Calculated properties

compound & symmetry & theory & birefringence Δn & RI \\
\hline
CsHg$_2$Br$_5$ & P2$_1$/m & r2SCAN, of the electrons alone, at long wavelengths & 0.218 & 1.978 \\
bismuth platinate pyrochlore & - & r2SCANh, of the electrons alone, at long wavelengths & 0.000 & 2.764 \\
SrSnGeO$_5$ & C2/c & r2SCANh, of the electrons alone, at long wavelengths & 0.050 & 1.821 \\
AlSb$_3$O$_6$ & Cmc2$_1$ & r2SCANh, of the electrons alone, at long wavelengths & 0.237 & 2.045 \\